Computed values

formula & space group & method & remark & formation energy from the elements [eV/atom] \\
\hline
Ni6InGaN & P4/nmm & r²SCAN & - & -0.19 \\
Ta2W3Nb2 & No. 166 & SCAN & - & -0.04 \\
AuScSe2 & P3m1 & PET-OMAD-S+D3(BJ) (machine-learned potential) & - & -0.88 \\
NaBiTi2O6 & No. 12 & r²SCAN & - & -2.58 \\
Li2CdGeS4 & No. 121 & PBEsol & - & -0.86 \\
Ga5AlP2Sb4 & C2 & r²SCAN & - & -0.31 \\
PtAu4Cu3 & Pmmm & r2SCAN+SOC & doubtful: it includes the strain energy of another functional's geometry & -0.05 \\
Ba4AlInSn2As2 & No. 6 & PBEsol & - & -0.75 \\
YCo2Ge2 & No. 139 & PET-OMat-S (machine-learned potential) & - & -0.61 \\
Ta3Co4Ge2Si2 & No. 71 & PBEsol & - & -0.55 \\
Tl2Pd3Se4 & Fmmm & MACE-MPA-0 (machine-learned potential) & doubtful: it relaxed to a cell whose proportions differ from the given one's by over 8% & -0.38 \\
Cu3AuZn & No. 15 & r²SCAN & - & -0.08 \\
Al2BP2As & No. 119 & PET-OMat-S (machine-learned potential) & - & -0.25 \\
ordered Ti2Al0.5Ga0.5 & No. 65 & PET-OMat-S (machine-learned potential) & - & -0.32 \\
Hf6GaN & R-3 & PBEsol & - & -0.59 \\
HfNbSnS6 & P-31c & rev-vdW-DF2 & - & -1.08 \\
LaSeH & No. 187 & MACE-MPA-0+D3(BJ) (machine-learned potential) & - & -1.63 \\
Cd4SSeTe2 & No. 121 & rVV10 & - & -0.49 \\
Sr2CdZnO2Te2 & No. 156 & LAK & - & -1.76 \\
CoNiAs & No. 189 & r²SCAN & - & -0.11 \\
Sb2Se2S & No. 160 & vdW-DF-cx & - & -0.32 \\
CuGeF6 & No. 143 & SevenNet-0 (machine-learned potential) & - & -1.97 \\
ZnHgSSe & P2/m & LDA & doubtful: it includes the strain energy of another functional's geometry & -0.25 \\
MgSn2HgTe4 & P2/m & PBEsol & - & -0.35 \\